Computed values

Li3GaN2 in Ia-3 (-3% biaxial strain in the (110) plane, other dimensions held) was studied in r²SCAN, where its electron effective mass equals 0.38 m_e.